DFT results

RbF·H2O [Pnma], (101) surface, ending in RbO2 over 2 H, from the bulk band edges | DFT-r2SCAN | ionization potential 6.9 eV
(010)-oriented monoclinic SnK2Cl6 surface, top layer Cl, then Cl, from the bulk band edges | r2SCAN+rVV10 | ionization potential 7.8 eV
(010)-oriented Ga2SrSi2O8 surface [P2_1/c, no. 14], top layer O (out of 3 O), then GaSiO2, 2 O (out of 3 O) and O, from the bulk band edges | DFT-r2SCAN | ionization potential 8.2 eV
(001)-oriented SrSiS3 surface [C2/m, no. 12], top layer SrS3, then 2 Si, from the bulk band edges | DFT-r2SCAN | ionization potential 5.3 eV
(001)-oriented ScYSrTe4 surface [P2/m, no. 10], top layer half a layer of Sr, then 2 Te, from the bulk band edges | DFT-HSE06 | ionization potential 2.8 eV
Cs3MgH5 [I4/mcm], (101) surface, ending in half a plane of H over H and Cs, from the bulk band edges | DFT-r2SCAN | ionization potential 3.9 eV
half-Heusler ErAuSn [F-43m], (311) surface, ending in half a plane of Au over Sn, from the bulk band edges | DFT-HSE06 (remark: 4f levels left out) | ionization potential 4.0 eV
MgB4O7 [Cmcm], (110) surface, ending in BO over 3 O, from the bulk band edges | DFT-HSE06 | ionization potential 7.9 eV
AgCuCrF6 [C2/c], (110) surface, ending in Cu (out of CuCrF) over 2 F (out of 3 F), F (out of 3 F), CrF (out of CuCrF) and F, from the bulk band edges | r2SCAN+U | ionization potential 6.0 eV
(10-11)-oriented DyNaSe2 surface [R-3m, no. 166], top layer half a layer of Na, then Se, from the bulk band edges | r2SCAN+rVV10 (remark: 4f levels left out) | ionization potential 5.2 eV
(010)-oriented VP4 surface [C2/c, no. 15], top layer 2 P, then 2 P and V, from the bulk band edges | DFT-r2SCAN | ionization potential 4.9 eV
(210)-oriented cubic antiperovskite BiCa3N surface, top layer half a layer of CaBi, then Ca2N, from the bulk band edges | DFT-HSE06 | ionization potential 3.3 eV